[harmonic transition-state theory on optB88-vdW//rev-vdW-DF2] the reaction CH3CH2OH* + O* → CH3CH2O* + OH* on W(110) (remark: the same calculation in rev-vdW-DF2 missed its lab check on barriers): log₁₀(k_−1/s⁻¹), reverse step, per site with θ = 1 for each reacting adsorbate, T = 300 °C = 9.1
[RPBE + transition-state theory with r2SCAN vibrations] Ni adatom on Si-terminated fluorite NiSi2(311), most stable termination, unreconstructed (remark: the same calculation in r2SCAN missed its lab check on pure metals' adatoms; its lowest form is Ni on Si's site plus Si adatom; a lower path may exist; a lower form of the defect may exist; this ideal face wouldn't be stable in equilibrium): log10 of the surface-defect hopping diffusivity in cm²/s at 300 °C, parallel to [01̄1] = -8.6
[ωB97M-V/SMD//B3LYP-D4] aqueous-phase scission of the silicon–oxygen bond in SiF₃-OSi(OH)₂F (a molecular model for SiO₂) by the F⁻ ion, 3 extra explicit H2O, [etchant] = 1 M, associative pathway (remark: this method missed its lab check): reactant complex (RC) electronic energy relative to infinitely separated reactants = -74.3 kJ/mol, first-intermediate (adduct) electronic energy relative to the free reactants = -129.4 kJ/mol, TS2 electronic energy referenced to the free reactants (Si-O bond-forming step) = -112.0 kJ/mol, relative electronic energy of the second intermediate (adduct, separated reactants set to zero) = -137.5 kJ/mol, electronic energy of the third transition state relative to the separated reactants (Si-O breaks and 2 H transfers) = -86.9 kJ/mol, electronic energy of the product complex relative to the isolated reactants = -125.5 kJ/mol
[transition-state theory on r2SCAN+rVV10] bare Cu(111), MoO2Cl2 adsorbed on a full inhibitor layer of butanethiol (bound by BuSH → C4H9S* + ½ H2; 6.1 per nm²), less one molecule per cell,, 1.48 nm² cell, gas at 10 Pa (remark: not checked against measurements; the inhibitors move aside, over an unknown barrier; with estimated vibrations): log10 of the equilibrium fractional coverage of the molecular (non-dissociated) precursor state at 400 °C, ignoring its reactions = -3.8
[HSE06 ΔSCF] film of SiO₂ on (110) Si₀.₇₅Ge₀.₂₅ fully strained to Si, Ge atom (bonded to 3 Si at 2.48 to 2.64 Å and 1 Ge at 2.64 Å; 1.7 Å from the defect's centre; 6.0 Å into the Si0.75Ge0.25 from the interface) at a Si vacancy (charge -2; 4.5 Å into the Si0.75Ge0.25 from the interface) in a stack (remark: atoms' shifts narrowly missed their lab check; one small model of the interface): shift in the germanium 2p core-electron binding energy from its mean inside the pristine Si₀.₇₅Ge₀.₂₅ = -0.45 eV
[RPBE ΔSCF on r2SCAN+rVV10 geometries] Ru(0001)-p(2×2)-O (θ = 1/4, hcp sites), surface Ru atom (bonded to 9 Ru, and to Cl and Si of the adsorbate; 1.2 Å below the adsorbate-free surface's top heavy atom) beside reacted SiH3Cl (split into ClHSi (on O and Ru) and 2 × H (on Ru)), adsorption density 0.99 nm⁻² (remark: its lab check passed, but had no case like this; other products may be lower): Ru 3d5/2 binding energy (referenced to the Fermi level, calibrated to one measured line) = 279.73 eV, binding energy offset of the ruthenium 3d5/2 photoemission peak from the substrate's own peak = -0.26 eV
[DFT-HSE06] Pca2_1 Hf₀.₅Zr₀.₅O₂:(Al,Ce) with 6.25% Al and 3.12% Ce on the cation sublattice and 1.56% charge-compensating V_O on the O sublattice, zero pressure, one Zr₁₅Hf₁₄Al₂CeO₆₃ SQS (remark: not checked against measurements): ⟨ε∞⟩ = 4.51
[HSE06 on r2SCAN+rVV10 geometries] polar orthorhombic (Pca21) Hf₀.₅Zr₀.₅O₂ with Ga on 6.25% of the cation sites and compensating vacancies on 1.56% of the O sites, Hf₁₅Zr₁₅Ga₂O₆₃ SQS (one configuration), (001) film strained biaxially by -2%, collective polarization reversal, anions crossing the cation planes, Pbcm-mediated: theoretical E_gap (at the transition state) = 4.93 eV
[transition-state theory on r2SCAN+rVV10] hydrogenated amorphous silicon carbide (a-SiC:H, 42 at.% H, Si₄₀C₄₄H₆₀ cell), reaction Si-CH3 + H2 → Si-H + CH4 of one molecule with one Si-CH3 bond, at one typical 1.88 Å bond of the attacked SiC4 unit, leaving-group C attached to 3 H and 1 Si, its other bonds at 106°, 108° and 120° to this one (remark: not checked against measurements; the glass is a bond-switching model; other bonds change too; no tunnelling or back reaction): decadic logarithm of the kinetic prefactor in s⁻¹ with the zero-point vibrational term at 900 °C = 11.6
[r2SCAN + spin-orbit coupling + Boltzmann transport with a constant mean free path] InLi₂Pt (space group #216), r²SCAN geometry (remark: the same calculation in r2SCAN missed its lab check; the mean Hall coefficient's sign depends on the scattering that is assumed): ordinary Hall coefficient R0 in the weak-field limit at 295 K (negative for electron-like carriers) = -0.239 ×10⁻¹⁰ m³/C
[HSE06 on r2SCAN geometries] Ge-substituted 4H-SiC (P63mc, 2.78% of C atoms replaced, dopant density 1.3×10²¹ cm⁻³), dopants: neutral and periodic, site: quasi-cubic, neighbors: 4 Si, lattice: undoped r2SCAN, site symmetry: 3m, SOC: off (remark: not checked against measurements; another form is close in energy, and other methods may prefer it; the valence band edge is ill-defined): theoretical mean energy of the lowest Ge p level in the gap (above the valence band edge) = 0.070 eV, theoretical bottom of the lowest Ge p level in the gap (above the valence band edge) = 0.010 eV, theoretical top of the lowest Ge p level in the gap (above the valence band edge) = 0.090 eV, filling of the lowest Ge p level in the gap = 100 %, share on Ge of the lowest Ge p level in the gap = 26 %
[r2SCAN-D4/SMD//B3LYP-D4 with 12 explicit outer waters] [Co(H₂O₂)(O₂)(H₂O)₄]⁺(aq) = [Co(HO₂)(O₂)(H₂O)₄](aq) + H⁺(aq), ligand, in any protonation state: peroxide (remark: the same calculation in ωB97M-V/SMD missed its lab check; the method's mean absolute error on like measurements is 2.6 log units; a ligand is largely a radical, so the oxidation state is only formal): −log₁₀ Ka (T = 25 °C) = 3.8